According to SevenNet-0 (machine-learned potential), the (100) surface of Sr2CeO4 [Pbam] (6.1 Å film) has a surface energy of 1.0 J/m².